Computed values

## Rb₄Cl₃Br [I4/mmm], tellurium substituting for chlorine (TeCl) (site 1 of 2), site fraction 1/15
MS1 results
net spin moment of the cell: 0.999 μB